Computed values

We ran r2SCAN+rVV10 on the reaction WCl5 → WCl4* + Cl* (dissociative adsorption) on pristine Re(0001) surface (slab model with a 1.05 nm² lateral cell) and found that its R(W-Cl) in the transition-state geometry, bond broken is 2.56 Å and its lower bound on the imaginary mode frequency at the first-order saddle point is 36 cm^-1.